First-principles data

According to PBEsol on HSE06 geometries, the lutetium-silicon pair (Lu_Hf–Si_Hf) in monoclinic HfO₂ (P2₁/c, no. 14) (charge 0, spin 1/2, about C1 symmetry, nucleus: O with 3 Hf at 2.05 to 2.12 Å, 2.72 Å from the atom with the most spin) (remark: a lower, rearranged state exists) has an isotropic ¹⁷O hyperfine constant A_iso of -2.62 MHz, a ¹⁷O dipolar hyperfine coupling T (A∥ = a_iso + 2T) of -3.65 MHz, a ¹⁷O quadrupolar coupling constant C_Q of -0.50 MHz and an atomic spin population (Voronoi partitioning) of 0.022 electrons.
At the r2SCAN on HSE06 geometries level, C on O's site next to Ge on Al's site in alpha-Al2O3 (R-3c) (charge +1, spin 1, about C1 symmetry, nucleus: O with 4 Al at 1.86 to 2.00 Å, 2.65 Å from the atom with the most spin) (remark: in a test radical the isotropic part was over 25% off the all-electron value) shows an isotropic ¹⁷O hyperfine constant A_iso of -10.6 MHz and a ¹⁷O dipolar hyperfine coupling T (A∥ = a_iso + 2T) of -5.21 MHz.